DFT results

* amorphous InGaZnO4 of low density (4.75 g/cm³), O atom (bonded to 1 In and 2 Ga; 3.73 Å from the defect) at interstitial H (charge -1; as a hydroxyl; nearest metals Zn at 2.5 Å, In at 2.6 Å, Zn at 2.6 Å, In at 3.0 Å and Zn at 3.0 Å): LAK on r²SCAN geometries (remark: such values missed their lab check; a learned potential made the glass; it may ionize in a larger cell; metals trap two of the electrons, and in HSE06 such forms are almost never as stable as charge +1) quadrupole coupling C_Q of ¹⁷O 5.53 MHz